* ordered Zn₃In₀.₂₅Ga₁.₇₅ (space group R3̄m): DFT (r2SCAN) mean Bader atomic volume of zinc 16.0 Å^3, mean Bader atomic volume of indium 23.2 Å^3, mean Bader atomic volume of gallium 17.9 Å^3
* CsTl2LaI6 (space group R3): r2SCAN+rVV10 mean Bader atomic volume of cesium 41.1 Å^3, mean Bader atomic volume of thallium 34.1 Å^3, mean Bader atomic volume of lanthanum 23.5 Å^3, mean Bader atomic volume of iodine 55.6 Å^3
* Fe₂SbI₈ (space group Cm): r2SCAN+U+rVV10 mean Bader atomic volume of iron 15.0 Å^3, mean Bader atomic volume of antimony 23.4 Å^3, mean Bader atomic volume of iodine 48.0 Å^3
* Mg₃NbPt₁₂ (space group P4/mmm): DFT (r2SCAN) mean Bader atomic volume of magnesium 4.9 Å^3, mean Bader atomic volume of niobium 11.3 Å^3, mean Bader atomic volume of platinum 18.2 Å^3
* Sc₂Rh₂Ga₃ (space group C2/m): DFT (r2SCAN) mean Bader atomic volume of scandium 11.3 Å^3, mean Bader atomic volume of rhodium 22.1 Å^3, mean Bader atomic volume of gallium 16.7 Å^3
* Sr(AsF6)2 (space group Pm-3m): DFT (r2SCAN) mean Bader atomic volume of strontium 21.0 Å^3, mean Bader atomic volume of arsenic 5.0 Å^3, mean Bader atomic volume of fluorine 15.1 Å^3
* MnGeOS (space group P4/nmm): DFT (r2SCAN) mean Bader atomic volume of manganese 10.1 Å^3, mean Bader atomic volume of germanium 18.7 Å^3, mean Bader atomic volume of oxygen 13.1 Å^3, mean Bader atomic volume of sulfur 23.6 Å^3
* MoFeP₂ (space group P6₃/mmc): DFT (r2SCAN) mean Bader atomic volume of molybdenum 13.4 Å^3, mean Bader atomic volume of iron 9.7 Å^3, mean Bader atomic volume of phosphorus 15.3 Å^3
* Mg4Zn3Ga4 (space group P2/m): DFT (r2SCAN) mean Bader atomic volume of magnesium 6.9 Å^3, mean Bader atomic volume of zinc 22.8 Å^3, mean Bader atomic volume of gallium 24.4 Å^3
* Sc₂HfRu₃Ge₃ (space group Amm2): DFT (r2SCAN) mean Bader atomic volume of scandium 10.3 Å^3, mean Bader atomic volume of hafnium 13.3 Å^3, mean Bader atomic volume of ruthenium 19.4 Å^3, mean Bader atomic volume of germanium 17.7 Å^3
* Ca₃Au₄Al₂ (space group C2/m): DFT (r2SCAN) mean Bader atomic volume of calcium 13.9 Å^3, mean Bader atomic volume of gold 33.8 Å^3, mean Bader atomic volume of aluminum 11.1 Å^3
* Sr3Rh4Cu2 (space group C2/m): DFT (r2SCAN) mean Bader atomic volume of strontium 19.8 Å^3, mean Bader atomic volume of rhodium 24.4 Å^3, mean Bader atomic volume of copper 18.7 Å^3
* SrRhF₅ (space group P2₁/c): DFT (r2SCAN) mean Bader atomic volume of strontium 16.5 Å^3, mean Bader atomic volume of rhodium 11.9 Å^3, mean Bader atomic volume of fluorine 13.2 Å^3
* NH₄B₆PO₁₀(OH)₄·H₂O (space group P1̄): r2SCAN+rVV10 mean Bader atomic volume of nitrogen 15.4 Å^3, mean Bader atomic volume of hydrogen 2.1 Å^3, mean Bader atomic volume of boron 1.4 Å^3, mean Bader atomic volume of phosphorus 2.6 Å^3, mean Bader atomic volume of oxygen 16.5 Å^3
* MgAl2 (space group I41/amd): DFT (r2SCAN) mean Bader atomic volume of magnesium 6.3 Å^3, mean Bader atomic volume of aluminum 23.6 Å^3
* SmNi₂Ge₂ (space group I4/mmm): DFT (r2SCAN) mean Bader atomic volume of samarium 17.9 Å^3, mean Bader atomic volume of nickel 13.8 Å^3, mean Bader atomic volume of germanium 18.0 Å^3
* Rb₄HgP₂S₈ (space group P1̄): r2SCAN+rVV10 mean Bader atomic volume of rubidium 27.6 Å^3, mean Bader atomic volume of mercury 26.1 Å^3, mean Bader atomic volume of phosphorus 10.2 Å^3, mean Bader atomic volume of sulfur 32.5 Å^3
* Sc₄Rh (space group I4/m): DFT (r2SCAN) mean Bader atomic volume of scandium 18.4 Å^3, mean Bader atomic volume of rhodium 34.2 Å^3
* LaCe₃Ti₄O₁₂ (space group Pm): r2SCAN+U mean Bader atomic volume of lanthanum 17.5 Å^3, mean Bader atomic volume of cerium 17.1 Å^3, mean Bader atomic volume of titanium 7.8 Å^3, mean Bader atomic volume of oxygen 12.5 Å^3
* C32H32N6O2 (space group P-1): r2SCAN+rVV10 mean Bader atomic volume of carbon 10.0 Å^3, mean Bader atomic volume of hydrogen 6.6 Å^3, mean Bader atomic volume of oxygen 16.4 Å^3, mean Bader atomic volume of nitrogen 13.8 Å^3
* CsCaGaTe₃ (space group Cmcm): r2SCAN+rVV10 mean Bader atomic volume of cesium 40.0 Å^3, mean Bader atomic volume of calcium 14.5 Å^3, mean Bader atomic volume of gallium 18.0 Å^3, mean Bader atomic volume of tellurium 50.1 Å^3
* NiMnI4 (space group R-3m): r2SCAN+U+rVV10 mean Bader atomic volume of nickel 12.9 Å^3, mean Bader atomic volume of manganese 13.2 Å^3, mean Bader atomic volume of iodine 41.2 Å^3
* Ti₅InSb₂ (space group I4/mcm): DFT (r2SCAN) mean Bader atomic volume of titanium 13.1 Å^3, mean Bader atomic volume of indium 25.1 Å^3, mean Bader atomic volume of antimony 29.1 Å^3
* Zr₆TiNb (space group I4/mmm): DFT (r2SCAN) mean Bader atomic volume of zirconium 22.0 Å^3, mean Bader atomic volume of titanium 17.0 Å^3, mean Bader atomic volume of niobium 26.6 Å^3